First-principles data

PBEsol gives a (051)-oriented CoSi2P3 surface (Imm2) (spin-restricted) a surface energy per unit area of 0.8 J m⁻². r2SCAN+rVV10 predicts that a (02-21)-oriented Al7Te10 surface (R32) (remark: may be polar) has a surface energy per unit area of 0.5 J m⁻². r2SCAN+rVV10 predicts that the (001) surface of Mn2HgSn (C2/m) has a surface energy per unit area of 0.9 J m⁻². r²SCAN gives a (11-20)-oriented RhCoO3 surface (R3c) (spin-restricted) a surface energy per unit area of 2.1 J m⁻².